DFT results

compound & space group & system & functional & remark & result \\
\hline
Ag$_2$HgSiS$_4$ & I$\bar{4}$2m & $\mathrm{P_{Si}}$ & HSE06 hybrid DFT & - & transition level above valence band (+1/0) 1.51 eV; transition level below conduction band (+1/0) 0.02 eV \\
Ta$_{0.5}$Sc$_{0.5}$CoGe & Pnma & randomly substituted solid solution & r2SCAN meta-GGA & - & volume 14.6 Å³/atom \\
Zn$_{0.286}$Mg$_{0.714}$V$_2$O$_6$ & C2/m & randomly substituted solid solution & HSE06 hybrid DFT & - & calculated band gap with spin-orbit coupling 4.04 eV; calculated least direct gap 4.07 eV; calculated gap bowing 0.13 eV \\
AgSO3F & P21 & Ag vacancy, site 2a at 0.21 0 0.19 & r²SCAN with HSE06 band edges & further charges may be stable; Its formation energy is below zero at every Fermi level, so either the crystal takes up this defect in bulk, or a competing phase that would limit it isn't listed & zero phonon line (electron capture at charge 0) 2.66 eV; relaxation energy (electron capture at charge 0) 1.19 eV; mean phonon energy (electron capture at charge 0) 67 meV; classical barrier to nonradiative capture (electron capture at charge 0) 0.45 eV; emission peak if radiative (electron capture at charge 0) 1.47 eV; emission width at 300 K (electron capture at charge 0) 0.72 eV \\
Rb$_3$W$_2$Cl$_9$ & P6$_3$/mmc & (0001) surface, terminated by Rb over 3 Cl & r²SCAN+U+rVV10 & - & moment within spheres of topmost atoms (W) 1.75 μB \\
ordered AlSb$_{0.5}$As$_{0.5}$ & P$\bar{4}$m2 & $\mathrm{C_{As}}$ & r²SCAN+rVV10 with HSE06 band edges & - & transition level above valence band (0/-1) 0.05 eV; transition level below conduction band (0/-1) 1.28 eV \\
TbRhZn & Pnma & Ca in dilute solid solution & r2SCAN meta-GGA & it replaces Tb & heat of solution at saturation 0.08 eV; change of volume 0.9 Å³ per solute atom \\
Cu$_2$CdSiSe$_4$ & Pmn2$_1$ & $\mathrm{V_{Se}}$, Wyckoff position 4b at (0.23, 0.16, 0.64), most favourable chemical potential limit for the defect & r²SCAN with HSE06 band edges & - & formation energy with Fermi level at valence band top (charge +2) 1.41 eV; formation energy with Fermi level at valence band top (charge +1) 2.00 eV; formation energy with Fermi level at valence band top (charge 0) 1.97 eV; formation energy with Fermi level at valence band top (charge -1) 3.37 eV; formation energy with Fermi level at valence band top (charge -2) 4.85 eV \\
Mg$_6$SnO$_8$ & Fm$\bar{3}$m & $\mathrm{O_{i}}$, at the defect's most favorable μ limit & r²SCAN with HSE06 band edges & further charges may be stable; The perfect crystal gains by a distortion that a defect or a carrier set off in another calculation, so it is probably unstable at 0 K, and these numbers are for the undistorted form & formation energy with Fermi level in mid gap 3.05 eV \\
Sr$_2$CuZnO$_2$Se$_2$ & P3m1 & (10$\bar{1}$1) surface, terminated by a half layer of O over Sr & r2SCAN meta-GGA & - & work function 2.83 eV \\
MgGa$_2$SiAs$_4$ & I$\bar{4}$2m & (102) surface, terminated by MgGa$_2$SiAs$_4$ over MgGa$_2$SiAs$_4$ & r2SCAN meta-GGA & - & outer atoms move out from slab middle (Mg) -0.29 Å; outer atoms move out from slab middle (Si) -0.52 Å; outer atoms move out from slab middle (Ga) -0.50 Å \\
BaNdInO$_4$ & P2$_1$/c & (10$\bar{1}$) surface, terminated by O over O and BaInO, from the bulk band edges & HSE06 hybrid DFT & 4f levels left out & electron affinity 1.93 eV \\